Calculated properties

[r2SCAN meta-GGA] IrP3O9 (P-1, #2), temperature: 300 K: frequency below which heat is carried (50%) = 48 cm-1, frequency below which heat is carried (90%) = 179 cm-1
[r2SCAN+rVV10] SnHg2SiAs4 (I-4, #82), temperature: 600 K: frequency below which heat is carried (50%) = 36 cm-1, frequency below which heat is carried (90%) = 93 cm-1